DFT results

With r2SCAN+rVV10, we obtain for a Pbcn TiO2 (001) slab model (α-PbO2 prototype, 3 cation layers, no substrate) (4.5 x 5.5 x 4.9 Å reference cell for hkl, uncovered surfaces) (remark: not checked against measurements; these methods wrongly put other TiO2 phases below rutile) an E − E_bulk(rutile, P42/mnm) of 837.4 meV per cation and a relative energy of the corresponding bulk phase (bulk rutile, P42/mnm, taken as zero) of -26.6 meV per cation.